DFT results

With r2SCAN+rVV10, we obtain for Cs2CuAmBr6 (Fm-3m) an optical absorption per unit volume of a small spherical particle in water between 400 and 700 nm of 0.78 μm²/μm³ and an optical absorption per unit volume of a small spherical particle in water between 700 and 1350 nm of 1.1 μm²/μm³.

With r²SCAN, we obtain for Zr3IrAu2Al3 (P-62m) an optical absorption per unit volume of a small spherical particle in water between 400 and 700 nm of 15 μm²/μm³ and an optical absorption per unit volume of a small spherical particle in water between 700 and 1350 nm of 5.2 μm²/μm³.

With r²SCAN, we obtain for Ag$_{5}$ZnGa$_{2}$ (Immm, orthorhombic) an optical absorption per unit volume of a small spherical particle in water between 400 and 700 nm of 13 μm²/μm³ and an optical absorption per unit volume of a small spherical particle in water between 700 and 1350 nm of 2.4 μm²/μm³.

Calculations on CrTeS (P3m1, trigonal) with r2SCAN+rVV10 yield an optical absorption per unit volume of a small spherical particle in water between 400 and 700 nm of 16 μm²/μm³ and an optical absorption per unit volume of a small spherical particle in water between 700 and 1350 nm of 7.2 μm²/μm³.

Calculations on La$_{2}$Pt$_{4}$GaGe$_{3}$ (P$\bar{4}$m2, tetragonal) with r²SCAN yield an optical absorption per unit volume of a small spherical particle in water between 400 and 700 nm of 22 μm²/μm³ and an optical absorption per unit volume of a small spherical particle in water between 700 and 1350 nm of 6.6 μm²/μm³.

Calculations on Tl$_{2}$AgF$_{6}$ (P4$_{2}$/mnm, tetragonal) with r²SCAN yield an optical absorption per unit volume of a small spherical particle in water between 400 and 700 nm of 14 μm²/μm³ and an optical absorption per unit volume of a small spherical particle in water between 700 and 1350 nm of 27 μm²/μm³.

With r²SCAN, we obtain for Nb$_{2}$RhGa$_{3}$ (P6$_{3}$/mmc, hexagonal) an optical absorption per unit volume of a small spherical particle in water between 400 and 700 nm of 13 μm²/μm³ and an optical absorption per unit volume of a small spherical particle in water between 700 and 1350 nm of 4.5 μm²/μm³.

Calculations on MgTa$_{3}$Ru$_{4}$ (Pmmm, orthorhombic) with r²SCAN yield an optical absorption per unit volume of a small spherical particle in water between 400 and 700 nm of 7.5 μm²/μm³ and an optical absorption per unit volume of a small spherical particle in water between 700 and 1350 nm of 3.9 μm²/μm³.